Computed values

corundum (aluminum(III) oxide), complex of a substitutional Zr impurity at the Al site and a substitutional N impurity at the O site, charge -1, spin 1/2, about C1 symmetry, nucleus: O with 3 Al at 1.80 to 1.95 Å and 1 Zr at 2.09 Å, 2.09 Å from the atom with the most spin; HSE06 hybrid DFT; Fermi contact hyperfine coupling a_iso of ¹⁷O -0.72 MHz; anisotropic part b of the ¹⁷O hyperfine interaction (A∥ = a_iso + 2b) -6.48 MHz; ¹⁷O quadrupole coupling constant 2.27 MHz; EFG asymmetry parameter η 0.52; ∫(ρ↑ − ρ↓) dV over the atom's Voronoi cell 0.070 electrons; site-projected net spin of p character (PAW sphere) 0.017 electrons
clean Ir(111), band of the up-and-down vibration of H bonded to three Ir (mixed with the in-plane vibration of H bonded to three Ir; 2 modes per cell) at the reacting site after the step SiH3* → SiH2* + H* (earlier: SiH4 dissociates at its bond to H), 1.0 nm² cell; rev-vdW-DF2 (remark: such values missed their lab check in r2SCAN+rVV10; one H had left the Si atom beforehand, which the equation doesn't show; the product may have lower forms); ω_harm (intensity-weighted mean) 1316 cm^-1